crystal & space group & system & theory & remark & energy of formation [eV] \\
\hline
cubic barium yttrium oxide BaY$_{2}$O$_{4}$ & Fd$\bar{3}$m, No. 227 & neutral barium vacancy (VBa), 28-atom cell, μ$_{i}$ = μ$_{i}$(pure element) & r²SCAN & - & 9.13 \\
La2IrPd3Ga4 & P-4m2 & neutral Pd-on-La antisite, 30-atom cell, from the pure elements & PET-MAD-S 1.6 (machine-learned potential) & - & 3.16 \\
La3Ag2Al7 & R-3m & neutral Al vacancy (6-fold site), 48-atom cell, from the pure elements & r²SCAN+D4 & - & 2.19 \\
Y3PtAu2In3 & P31m & neutral H interstitial, 27-atom cell, from the pure elements & r²SCAN+D3(BJ)-ATM & - & -0.30 \\
tetragonal tantalum sulfide Ta$_{3}$S$_{2}$ & I4/mmm, No. 139 & neutral oxygen at an interstitial site (O$_{\mathrm{i}}$), 25-atom cell, μ$_{i}$ = μ$_{i}$(pure element) & rVV10 & - & -1.73 \\
tetragonal ScPdGa$_{5}$ intermetallic & P4/mmm, No. 123 & neutral palladium vacancy (VPd), 28-atom cell, μ$_{i}$ = μ$_{i}$(pure element) & PBEsol & - & 1.75 \\
monoclinic lithium yttrium tungsten oxide LiYW$_{2}$O$_{8}$ & P2/c, No. 13 & neutral oxygen vacancy (VO) (site 4 of 4), 48-atom cell, μ$_{i}$ = μ$_{i}$(pure element) & HSE06 & doubtful: it includes the strain energy of another functional's geometry & 5.00 \\
monoclinic Al$_{3}$PAs$_{2}$ & C2, No. 5 & neutral phosphorus vacancy (VP), 48-atom cell, μ$_{i}$ = μ$_{i}$(pure element) & PBEsol+D3(BJ) & doubtful: it includes the strain energy of another functional's geometry & 4.26 \\